Calculated properties

Crystal, System, Method, Remark, Separation between the Si under attack and the incoming molecule's S [angstrom]
porous organosilicate glass (SiCOH) with a CH3:Si ratio of 2:3 (Si27C18O45H54 model), "reaction Si-CH3 + H2S → Si-SH + CH4 of one molecule with one Si-CH3 bond, at one 1.84 Å bond picked for a low product, with the attacked Si bonded to 3 O and 1 C, and the leaving C to 3 H and 1 Si at angles of 109°, 111° and 113° to the bond, in the product", r²SCAN+rVV10, the glass is a bond-switching model, 2.12